| Formula | Space group | Case | Functional | Remark | V/N [Å³/atom] |
|---|---|---|---|---|---|
| BeBr2ClRb | Cmc2_1 | - | r2SCAN-L | - | 29.0 |
| AlCsSe3 | Cc | +1.6% biaxial strain parallel to (001) | PBEsol | doubtful: two programs disagree under PBEsol | 32.9 |